Relaxed structures from a DFT study of interstitial Cl at the 1/2⟨110⟩ edge dislocation in Ag (Fm-3m)

They can include metastable forms and reference structures, such as a clean host or a free molecule. Learned potentials proposed many of the starting structures, and made any amorphous part.

The defect in the dipole's cell (Ag744Cl), relaxed in PBEsol with the first 506 atoms held:
745
Lattice="44.7243 0 0 0.0742 28.0606 2.4825 0 0 9.93" pbc="T T T"
Ag 2.851 1.278 0.74
Ag 17.828 1.309 0.727
Ag 5.831 1.37 0.713
Ag 8.823 1.406 0.7
Ag 11.834 1.407 0.698
Ag 14.84 1.382 0.706
Ag 21.371 8.113 0.733
Ag 44.594 1.149 0.772
Ag 20.813 1.187 0.76
Ag 2.205 8.219 0.763
Ag 18.615 8.267 0.823
Ag 4.942 8.344 0.886
Ag 15.89 8.344 0.969
Ag 7.666 8.354 1.034
Ag 10.408 8.318 1.119
Ag 13.159 8.323 1.093
Ag 7.291 3.689 1.427
Ag 10.323 3.689 1.405
Ag 13.361 3.683 1.412
Ag 16.388 3.652 1.448
Ag 22.384 3.413 1.539
Ag 1.283 3.509 1.516
Ag 19.396 3.549 1.497
Ag 4.277 3.631 1.471
Ag 28.517 10.221 1.529
Ag 31.339 10.193 1.513
Ag 34.165 10.188 1.512
Ag 36.99 10.206 1.524
Ag 39.812 10.262 1.542
Ag 25.353 3.294 1.567
Ag 40.073 3.27 1.574
Ag 43.03 3.377 1.551
Ag 25.702 10.288 1.553
Ag 22.903 10.407 1.585
Ag 42.62 10.367 1.566
Ag 0.684 10.513 1.605
Ag 20.121 10.562 1.635
Ag 3.462 10.659 1.667
Ag 6.243 10.733 1.748
Ag 17.342 10.686 1.708
Ag 0.55 17.631 1.697
Ag 3.353 17.748 1.724
Ag 20.268 17.665 1.696
Ag 6.171 17.817 1.743
Ag 14.646 17.824 1.748
Ag 17.464 17.769 1.726
Ag 9.02 10.729 1.817
Ag 11.79 10.718 1.832
Ag 14.562 10.723 1.789
Ag 8.997 17.844 1.758
Ag 11.822 17.844 1.761
Ag 8.808 5.973 2.09
Ag 11.844 5.965 2.076
Ag 14.892 5.957 2.115
Ag 17.975 5.896 2.209
Ag 5.738 5.956 2.161
Ag 41.464 5.625 2.344
Ag 23.972 5.651 2.331
Ag 44.409 5.737 2.311
Ag 21.005 5.773 2.288
Ag 2.676 5.865 2.253
Ag 29.819 5.511 2.363
Ag 32.726 5.492 2.366
Ag 35.631 5.503 2.367
Ag 38.542 5.545 2.361
Ag 26.904 5.562 2.354
Ag 24.356 12.707 2.422
Ag 41.173 12.672 2.41
Ag 43.964 12.809 2.443
Ag 7.437 27.154 2.445
Ag 10.408 27.176 2.444
Ag 13.383 27.163 2.445
Ag 21.567 12.853 2.458
Ag 2.026 12.96 2.481
Ag 18.78 12.996 2.5
Ag 4.818 13.067 2.527
Ag 43.249 26.849 2.509
Ag 22.306 26.885 2.501
Ag 1.503 26.981 2.479
Ag 19.326 27.015 2.471
Ag 4.472 27.089 2.455
Ag 16.354 27.112 2.452
Ag 7.614 13.105 2.576
Ag 10.404 13.104 2.605
Ag 13.193 13.098 2.594
Ag 15.985 13.076 2.55
Ag 1.839 20.052 2.575
Ag 4.688 20.14 2.578
Ag 18.983 20.08 2.573
Ag 7.549 20.188 2.581
Ag 10.413 20.203 2.584
Ag 13.275 20.193 2.583
Ag 16.134 20.155 2.579
Ag 1.36 1.215 3.238
Ag 4.34 1.331 3.207
Ag 19.32 1.252 3.226
Ag 7.325 1.394 3.187
Ag 10.328 1.41 3.181
Ag 13.339 1.399 3.183
Ag 16.335 1.353 3.197
Ag 31.307 7.837 3.17
Ag 34.17 7.833 3.171
Ag 25.595 7.933 3.179
Ag 28.447 7.867 3.174
Ag 37.033 7.854 3.174
Ag 39.893 7.911 3.177
Ag 22.768 8.042 3.195
Ag 42.737 8.008 3.181
Ag 0.821 8.142 3.21
Ag 22.304 1.118 3.26
Ag 43.105 1.082 3.269
Ag 19.987 8.192 3.252
Ag 3.578 8.291 3.299
Ag 22.998 15.146 3.287
Ag 42.539 15.107 3.282
Ag 0.601 15.26 3.319
Ag 20.211 15.298 3.324
Ag 17.251 8.322 3.375
Ag 6.304 8.363 3.445
Ag 3.395 15.386 3.351
Ag 17.415 15.407 3.36
Ag 6.198 15.457 3.383
Ag 9.004 15.478 3.409
Ag 11.808 15.476 3.415
Ag 14.612 15.46 3.395
Ag 0.195 22.325 3.434
Ag 3.134 22.431 3.405
Ag 20.63 22.358 3.43
Ag 6.052 22.502 3.391
Ag 8.961 22.537 3.387
Ag 11.866 22.54 3.388
Ag 14.774 22.515 3.392
Ag 17.692 22.455 3.404
Ag 14.527 8.338 3.522
Ag 9.034 8.334 3.572
Ag 11.785 8.315 3.603
Ag 5.781 3.67 3.93
Ag 8.806 3.692 3.894
Ag 11.843 3.686 3.887
Ag 14.876 3.675 3.91
Ag 23.871 3.349 4.037
Ag 41.549 3.32 4.047
Ag 44.516 3.442 4.017
Ag 20.892 3.481 4.002
Ag 2.778 3.575 3.977
Ag 17.894 3.609 3.955
Ag 27.108 10.249 4.022
Ag 29.928 10.204 4.002
Ag 32.752 10.188 3.993
Ag 35.578 10.193 3.999
Ag 38.402 10.228 4.015
Ag 24.3 10.341 4.05
Ag 41.218 10.309 4.035
Ag 44.016 10.436 4.065
Ag 21.511 10.482 4.09
Ag 2.073 10.59 4.115
Ag 18.733 10.634 4.151
Ag 4.852 10.708 4.189
Ag 15.952 10.715 4.233
Ag 21.663 17.594 4.159
Ag 43.88 17.557 4.16
Ag 1.949 17.695 4.195
Ag 18.868 17.723 4.195
Ag 4.76 17.789 4.216
Ag 7.584 17.835 4.234
Ag 10.41 17.846 4.244
Ag 13.234 17.837 4.239
Ag 16.056 17.802 4.22
Ag 1.575 24.684 4.197
Ag 19.252 24.716 4.192
Ag 4.529 24.784 4.176
Ag 7.472 24.844 4.168
Ag 16.298 24.805 4.175
Ag 10.412 24.866 4.168
Ag 13.353 24.854 4.169
Ag 7.633 10.738 4.27
Ag 10.406 10.721 4.314
Ag 13.175 10.72 4.3
Ag 16.433 5.937 4.64
Ag 7.278 5.972 4.6
Ag 10.327 5.968 4.559
Ag 13.363 5.963 4.571
Ag 19.499 5.839 4.736
Ag 4.199 5.92 4.693
Ag 28.363 5.532 4.842
Ag 31.273 5.498 4.847
Ag 34.178 5.494 4.849
Ag 37.086 5.52 4.848
Ag 25.441 5.602 4.827
Ag 40.001 5.581 4.837
Ag 22.495 5.708 4.795
Ag 42.932 5.678 4.812
Ag 1.173 5.801 4.769
Ag 39.773 12.623 4.877
Ag 25.754 12.651 4.886
Ag 42.57 12.736 4.909
Ag 22.96 12.776 4.922
Ag 0.633 12.886 4.944
Ag 2.988 27.04 4.948
Ag 5.954 27.127 4.931
Ag 14.869 27.143 4.93
Ag 17.839 27.069 4.942
Ag 8.922 27.17 4.926
Ag 11.896 27.174 4.927
Ag 20.174 12.93 4.96
Ag 3.421 13.022 4.986
Ag 17.383 13.045 5.007
Ag 6.216 13.094 5.035
Ag 20.397 20.026 5.048
Ag 44.739 26.916 4.976
Ag 20.815 26.952 4.968
Ag 9.01 13.107 5.078
Ag 11.798 13.101 5.087
Ag 14.588 13.092 5.058
Ag 0.425 19.994 5.052
Ag 3.261 20.101 5.06
Ag 17.561 20.123 5.059
Ag 6.118 20.168 5.062
Ag 8.981 20.199 5.065
Ag 11.844 20.201 5.067
Ag 14.705 20.178 5.064
Ag 44.594 1.149 5.736
Ag 20.813 1.187 5.725
Ag 2.851 1.278 5.705
Ag 17.828 1.309 5.692
Ag 5.831 1.37 5.678
Ag 8.823 1.406 5.665
Ag 11.834 1.407 5.663
Ag 14.84 1.382 5.671
Ag 29.877 7.848 5.654
Ag 32.739 7.832 5.652
Ag 35.602 7.84 5.655
Ag 27.019 7.895 5.659
Ag 38.464 7.878 5.658
Ag 24.177 7.982 5.667
Ag 41.318 7.954 5.66
Ag 21.371 8.113 5.698
Ag 44.147 8.07 5.673
Ag 2.206 8.219 5.728
Ag 18.615 8.267 5.788
Ag 21.605 15.224 5.789
Ag 43.932 15.184 5.784
Ag 1.997 15.329 5.818
Ag 4.796 15.429 5.849
Ag 18.814 15.36 5.824
Ag 4.942 8.344 5.851
Ag 15.89 8.344 5.934
Ag 16.013 15.44 5.86
Ag 7.601 15.472 5.88
Ag 10.407 15.479 5.898
Ag 13.21 15.471 5.89
Ag 1.668 22.382 5.9
Ag 19.157 22.411 5.897
Ag 4.594 22.471 5.879
Ag 7.507 22.523 5.871
Ag 10.414 22.542 5.87
Ag 13.32 22.531 5.872
Ag 16.231 22.489 5.879
Ag 7.666 8.354 5.999
Ag 10.408 8.318 6.084
Ag 13.159 8.323 6.058
Ag 4.277 3.631 6.436
Ag 7.291 3.689 6.392
Ag 10.324 3.689 6.37
Ag 13.361 3.683 6.378
Ag 16.388 3.652 6.413
Ag 25.353 3.294 6.532
Ag 40.073 3.27 6.54
Ag 22.384 3.413 6.504
Ag 43.03 3.377 6.516
Ag 1.283 3.509 6.481
Ag 19.396 3.549 6.462
Ag 28.517 10.221 6.494
Ag 31.34 10.193 6.478
Ag 34.165 10.188 6.477
Ag 36.99 10.206 6.489
Ag 25.702 10.289 6.518
Ag 39.812 10.262 6.507
Ag 42.62 10.367 6.531
Ag 22.903 10.407 6.55
Ag 0.684 10.512 6.57
Ag 20.121 10.562 6.6
Ag 3.462 10.659 6.632
Ag 8.942 24.859 6.65
Ag 6.243 10.733 6.713
Ag 17.343 10.687 6.673
Ag 0.55 17.631 6.662
Ag 3.353 17.748 6.689
Ag 20.268 17.665 6.661
Ag 6.171 17.817 6.708
Ag 8.997 17.844 6.723
Ag 11.822 17.844 6.725
Ag 14.646 17.824 6.713
Ag 17.464 17.769 6.691
Ag 0.092 24.622 6.695
Ag 3.054 24.738 6.667
Ag 20.736 24.657 6.689
Ag 6.001 24.819 6.653
Ag 14.825 24.834 6.654
Ag 17.773 24.765 6.664
Ag 11.883 24.864 6.651
Ag 9.02 10.73 6.781
Ag 11.79 10.718 6.797
Ag 14.563 10.723 6.754
Ag 11.843 5.965 7.041
Ag 5.738 5.956 7.126
Ag 8.807 5.973 7.055
Ag 14.893 5.957 7.08
Ag 2.676 5.865 7.218
Ag 17.974 5.896 7.174
Ag 29.819 5.511 7.328
Ag 32.726 5.492 7.331
Ag 35.631 5.503 7.332
Ag 38.542 5.546 7.326
Ag 26.904 5.562 7.319
Ag 41.464 5.625 7.309
Ag 23.972 5.651 7.296
Ag 44.409 5.737 7.276
Ag 21.005 5.773 7.252
Ag 24.356 12.707 7.386
Ag 41.173 12.673 7.375
Ag 43.964 12.809 7.408
Ag 21.567 12.853 7.423
Ag 2.026 12.96 7.446
Ag 1.503 26.981 7.444
Ag 19.326 27.015 7.436
Ag 4.472 27.089 7.42
Ag 16.354 27.112 7.416
Ag 7.437 27.154 7.41
Ag 10.408 27.176 7.409
Ag 13.383 27.163 7.411
Ag 18.78 12.996 7.465
Ag 4.818 13.067 7.492
Ag 7.614 13.105 7.541
Ag 15.985 13.076 7.515
Ag 1.839 20.052 7.54
Ag 4.688 20.14 7.543
Ag 18.983 20.08 7.538
Ag 7.549 20.188 7.546
Ag 10.413 20.203 7.549
Ag 13.275 20.193 7.548
Ag 16.134 20.155 7.544
Ag 43.249 26.849 7.474
Ag 22.306 26.885 7.466
Ag 10.404 13.104 7.57
Ag 13.192 13.098 7.559
Ag 10.327 1.41 8.146
Ag 13.339 1.398 8.148
Ag 31.307 7.837 8.135
Ag 34.17 7.833 8.136
Ag 25.595 7.933 8.144
Ag 28.447 7.867 8.139
Ag 37.033 7.854 8.139
Ag 39.893 7.911 8.141
Ag 42.737 8.008 8.146
Ag 22.304 1.118 8.225
Ag 43.105 1.082 8.234
Ag 1.36 1.215 8.203
Ag 4.34 1.331 8.172
Ag 19.32 1.252 8.191
Ag 7.325 1.394 8.152
Ag 16.335 1.353 8.162
Ag 22.768 8.043 8.16
Ag 0.821 8.142 8.175
Ag 19.987 8.192 8.217
Ag 42.539 15.107 8.247
Ag 3.578 8.291 8.264
Ag 17.251 8.322 8.34
Ag 22.998 15.146 8.252
Ag 0.601 15.26 8.284
Ag 20.211 15.298 8.289
Ag 3.395 15.386 8.316
Ag 17.414 15.407 8.325
Ag 6.198 15.457 8.348
Ag 6.304 8.363 8.41
Ag 9.004 15.478 8.374
Ag 11.808 15.476 8.38
Ag 14.612 15.46 8.36
Ag 0.196 22.325 8.399
Ag 3.134 22.43 8.37
Ag 20.63 22.358 8.395
Ag 6.052 22.502 8.356
Ag 8.961 22.537 8.352
Ag 11.866 22.54 8.353
Ag 14.774 22.515 8.357
Ag 17.692 22.455 8.369
Ag 9.034 8.333 8.537
Ag 14.527 8.338 8.487
Ag 11.785 8.315 8.568
Ag 2.778 3.575 8.942
Ag 17.894 3.609 8.92
Ag 5.782 3.67 8.895
Ag 8.805 3.692 8.86
Ag 11.843 3.686 8.852
Ag 14.877 3.675 8.874
Ag 23.871 3.349 9.002
Ag 41.55 3.319 9.012
Ag 44.516 3.442 8.982
Ag 20.893 3.481 8.967
Ag 27.108 10.249 8.987
Ag 29.928 10.204 8.967
Ag 32.752 10.188 8.958
Ag 35.578 10.193 8.964
Ag 38.402 10.228 8.98
Ag 24.3 10.341 9.015
Ag 41.218 10.309 9
Ag 44.016 10.436 9.03
Ag 21.51 10.483 9.055
Ag 2.073 10.59 9.08
Ag 18.732 10.634 9.116
Ag 21.663 17.594 9.123
Ag 43.88 17.557 9.124
Ag 4.529 24.783 9.141
Ag 7.472 24.844 9.133
Ag 16.298 24.805 9.14
Ag 10.413 24.866 9.133
Ag 13.353 24.854 9.134
Ag 4.852 10.708 9.154
Ag 7.633 10.737 9.235
Ag 15.952 10.715 9.198
Ag 1.949 17.695 9.159
Ag 18.868 17.723 9.159
Ag 4.761 17.789 9.18
Ag 7.584 17.835 9.198
Ag 10.41 17.847 9.208
Ag 13.234 17.837 9.203
Ag 16.056 17.802 9.184
Ag 1.575 24.684 9.162
Ag 19.252 24.716 9.157
Ag 10.405 10.721 9.279
Ag 13.175 10.721 9.265
Ag 10.328 5.968 9.524
Ag 13.363 5.963 9.535
Ag 16.434 5.937 9.606
Ag 7.278 5.973 9.566
Ag 1.173 5.801 9.734
Ag 19.5 5.839 9.701
Ag 4.199 5.92 9.658
Ag 28.363 5.532 9.807
Ag 31.273 5.498 9.812
Ag 34.178 5.494 9.814
Ag 37.086 5.52 9.813
Ag 25.441 5.602 9.792
Ag 40.001 5.581 9.802
Ag 22.495 5.708 9.76
Ag 42.932 5.678 9.777
Ag 39.773 12.623 9.842
Ag 25.754 12.651 9.851
Ag 42.57 12.736 9.874
Ag 22.961 12.776 9.887
Ag 0.633 12.886 9.909
Ag 20.174 12.93 9.925
Ag 44.739 26.916 9.94
Ag 2.988 27.04 9.912
Ag 20.815 26.952 9.932
Ag 5.954 27.127 9.895
Ag 14.869 27.143 9.894
Ag 17.839 27.069 9.906
Ag 8.921 27.17 9.89
Ag 11.896 27.174 9.892
Ag 3.421 13.022 9.951
Ag 17.383 13.045 9.972
Ag 6.216 13.094 10
Ag 9.01 13.106 10.043
Ag 14.588 13.092 10.023
Ag 0.425 19.994 10.016
Ag 20.397 20.026 10.012
Ag 3.261 20.101 10.024
Ag 17.561 20.123 10.023
Ag 6.118 20.168 10.026
Ag 8.981 20.199 10.029
Ag 11.844 20.201 10.031
Ag 14.705 20.178 10.028
Ag 11.798 13.101 10.052
Ag 29.877 7.848 10.619
Ag 32.739 7.832 10.617
Ag 35.602 7.84 10.62
Ag 27.019 7.895 10.624
Ag 38.464 7.878 10.623
Ag 24.177 7.982 10.632
Ag 41.318 7.954 10.625
Ag 44.147 8.07 10.638
Ag 43.932 15.184 10.748
Ag 21.605 15.224 10.753
Ag 1.997 15.329 10.782
Ag 4.796 15.429 10.813
Ag 16.014 15.439 10.824
Ag 18.814 15.36 10.788
Ag 7.601 15.472 10.844
Ag 4.595 22.471 10.843
Ag 7.507 22.523 10.835
Ag 10.414 22.542 10.834
Ag 13.32 22.531 10.836
Ag 16.231 22.489 10.843
Ag 10.406 15.479 10.862
Ag 13.21 15.471 10.854
Ag 1.668 22.382 10.864
Ag 19.158 22.411 10.861
Ag 3.054 24.739 11.631
Ag 6.002 24.819 11.617
Ag 14.825 24.834 11.618
Ag 17.773 24.765 11.628
Ag 8.943 24.859 11.614
Ag 11.883 24.864 11.615
Ag 0.092 24.622 11.659
Ag 20.736 24.657 11.653
Ag 32.712 0.839 0.789
Ag 29.737 0.89 0.793
Ag 35.684 0.879 0.795
Ag 38.649 0.944 0.799
Ag 26.769 0.965 0.794
Ag 41.626 1.035 0.796
Ag 23.786 1.067 0.789
Ag 28.311 3.222 1.569
Ag 31.253 3.171 1.572
Ag 34.182 3.166 1.574
Ag 37.12 3.207 1.573
Ag 28.599 17.272 1.553
Ag 36.945 17.255 1.55
Ag 25.833 17.388 1.614
Ag 39.711 17.359 1.612
Ag 23.058 17.522 1.661
Ag 42.487 17.485 1.662
Ag 32.775 19.458 2.315
Ag 30.054 19.589 2.326
Ag 35.495 19.579 2.322
Ag 29.951 12.547 2.369
Ag 32.761 12.527 2.359
Ag 35.572 12.536 2.366
Ag 27.148 12.607 2.39
Ag 38.378 12.585 2.383
Ag 27.338 19.697 2.436
Ag 38.212 19.674 2.433
Ag 24.592 19.824 2.507
Ag 40.957 19.792 2.508
Ag 31.225 26.637 2.52
Ag 34.335 26.628 2.52
Ag 28.245 26.693 2.511
Ag 37.316 26.676 2.514
Ag 25.262 26.795 2.521
Ag 40.296 26.767 2.526
Ag 43.742 19.919 2.557
Ag 21.806 19.954 2.553
Ag 28.572 14.927 3.218
Ag 31.369 14.88 3.194
Ag 34.167 14.874 3.193
Ag 36.964 14.911 3.214
Ag 39.755 14.99 3.248
Ag 31.236 0.831 3.262
Ag 34.188 0.826 3.263
Ag 28.254 0.919 3.278
Ag 37.167 0.904 3.281
Ag 25.282 1.008 3.277
Ag 40.135 0.982 3.283
Ag 25.782 15.019 3.252
Ag 23.514 22.238 3.439
Ag 42.036 22.204 3.444
Ag 29.525 22.041 3.547
Ag 36.027 22.028 3.547
Ag 26.442 22.131 3.459
Ag 39.109 22.105 3.461
Ag 32.772 17.22 4.008
Ag 35.546 17.243 4.014
Ag 29.997 17.253 4.016
Ag 29.79 3.181 4.051
Ag 32.718 3.151 4.053
Ag 35.644 3.171 4.054
Ag 38.595 3.239 4.056
Ag 26.835 3.258 4.051
Ag 27.22 17.328 4.068
Ag 38.324 17.305 4.066
Ag 41.098 17.418 4.121
Ag 24.446 17.451 4.121
Ag 32.774 22.035 4.219
Ag 28.133 24.384 4.222
Ag 37.424 24.367 4.224
Ag 25.153 24.493 4.243
Ag 40.401 24.463 4.248
Ag 22.203 24.605 4.225
Ag 43.35 24.57 4.231
Ag 31.154 24.311 4.272
Ag 34.403 24.305 4.271
Ag 31.356 12.537 4.844
Ag 34.166 12.531 4.843
Ag 31.399 19.633 4.769
Ag 34.148 19.629 4.766
Ag 28.55 12.573 4.861
Ag 36.975 12.557 4.855
Ag 36.849 19.635 4.855
Ag 28.7 19.651 4.86
Ag 39.581 19.73 4.953
Ag 25.968 19.758 4.954
Ag 23.202 19.886 5.016
Ag 42.346 19.851 5.019
Ag 32.783 26.547 4.963
Ag 29.737 26.643 4.992
Ag 35.826 26.632 4.993
Ag 26.76 26.728 5
Ag 38.801 26.705 5.003
Ag 23.783 26.84 4.996
Ag 41.774 26.806 5.002
Ag 32.712 0.818 5.743
Ag 29.762 0.858 5.749
Ag 29.969 14.902 5.685
Ag 32.767 14.88 5.672
Ag 35.566 14.891 5.682
Ag 38.362 14.944 5.712
Ag 27.174 14.966 5.717
Ag 41.148 15.046 5.749
Ag 35.661 0.848 5.751
Ag 38.648 0.942 5.765
Ag 26.771 0.963 5.761
Ag 41.624 1.032 5.759
Ag 23.789 1.064 5.751
Ag 24.39 15.081 5.754
Ag 27.899 22.086 5.897
Ag 37.653 22.067 5.898
Ag 40.582 22.148 5.919
Ag 24.967 22.178 5.914
Ag 22.061 22.293 5.912
Ag 43.489 22.258 5.918
Ag 30.963 22.019 6.204
Ag 34.591 22.013 6.198
Ag 28.32 3.212 6.53
Ag 31.256 3.164 6.533
Ag 34.18 3.16 6.534
Ag 37.113 3.198 6.534
Ag 31.383 17.239 6.482
Ag 34.16 17.234 6.481
Ag 28.602 17.279 6.523
Ag 36.941 17.263 6.52
Ag 25.833 17.391 6.578
Ag 39.711 17.363 6.577
Ag 23.057 17.521 6.626
Ag 42.487 17.484 6.626
Ag 32.78 24.203 6.681
Ag 26.639 24.438 6.725
Ag 29.597 24.362 6.718
Ag 35.96 24.352 6.718
Ag 38.917 24.415 6.729
Ag 23.68 24.541 6.714
Ag 41.874 24.508 6.72
Ag 32.774 19.648 7.191
Ag 29.951 12.55 7.332
Ag 32.761 12.531 7.321
Ag 35.573 12.539 7.329
Ag 38.38 12.582 7.347
Ag 30.053 19.595 7.298
Ag 35.495 19.585 7.293
Ag 27.146 12.604 7.354
Ag 27.337 19.714 7.39
Ag 38.211 19.692 7.388
Ag 31.282 26.559 7.434
Ag 34.284 26.554 7.435
Ag 24.587 19.822 7.473
Ag 40.961 19.79 7.474
Ag 43.745 19.917 7.519
Ag 21.802 19.952 7.515
Ag 28.25 26.687 7.487
Ag 37.313 26.671 7.489
Ag 25.271 26.784 7.483
Ag 40.288 26.756 7.488
Ag 31.236 0.845 8.23
Ag 34.186 0.84 8.231
Ag 28.272 0.906 8.232
Ag 37.148 0.892 8.236
Ag 25.283 1.012 8.241
Ag 40.133 0.985 8.247
Ag 28.566 14.92 8.181
Ag 31.367 14.879 8.157
Ag 34.169 14.874 8.156
Ag 36.97 14.904 8.178
Ag 25.781 15.022 8.218
Ag 39.757 14.994 8.213
Ag 29.221 22.036 8.332
Ag 36.328 22.023 8.33
Ag 26.378 22.132 8.395
Ag 39.17 22.107 8.398
Ag 23.504 22.236 8.397
Ag 42.045 22.203 8.402
Ag 32.781 22.013 8.524
Ag 32.771 17.216 8.943
Ag 29.788 3.188 9.014
Ag 32.718 3.16 9.019
Ag 35.646 3.179 9.018
Ag 38.589 3.234 9.017
Ag 26.841 3.253 9.012
Ag 29.983 17.234 8.977
Ag 35.561 17.224 8.975
Ag 27.217 17.34 9.031
Ag 38.327 17.317 9.03
Ag 41.1 17.42 9.087
Ag 24.445 17.453 9.088
Ag 31.173 24.254 9.149
Ag 34.385 24.251 9.151
Ag 28.124 24.399 9.235
Ag 37.431 24.381 9.237
Ag 25.149 24.497 9.206
Ag 40.404 24.468 9.211
Ag 22.202 24.605 9.188
Ag 43.351 24.57 9.194
Ag 31.428 19.57 9.698
Ag 34.121 19.563 9.696
Ag 31.356 12.53 9.807
Ag 34.168 12.524 9.805
Ag 28.549 12.57 9.825
Ag 36.976 12.553 9.82
Ag 36.845 19.647 9.828
Ag 28.704 19.662 9.831
Ag 39.582 19.738 9.921
Ag 25.967 19.765 9.922
Ag 29.784 26.614 9.943
Ag 32.782 26.573 9.898
Ag 35.779 26.604 9.944
Ag 23.198 19.886 9.98
Ag 42.35 19.852 9.984
Ag 26.759 26.738 9.967
Ag 38.801 26.715 9.97
Ag 23.782 26.842 9.958
Ag 41.775 26.809 9.966
Ag 29.967 14.888 10.649
Ag 32.768 14.861 10.633
Ag 35.57 14.877 10.647
Ag 38.365 14.942 10.675
Ag 27.172 14.964 10.679
Ag 41.148 15.047 10.714
Ag 24.39 15.081 10.718
Ag 30.456 21.945 10.7
Ag 35.097 21.934 10.697
Ag 27.775 22.087 10.914
Ag 37.775 22.067 10.916
Ag 24.942 22.184 10.894
Ag 40.608 22.153 10.898
Ag 22.058 22.293 10.879
Ag 43.492 22.258 10.883
Ag 31.375 17.204 11.432
Ag 34.169 17.199 11.431
Cl 32.779 22.003 11.629
Ag 29.638 24.365 11.709
Ag 35.918 24.353 11.709
Ag 38.947 24.439 11.703
Ag 23.667 24.548 11.681
Ag 26.608 24.462 11.7
Ag 32.772 24.505 11.705
Ag 41.886 24.515 11.687
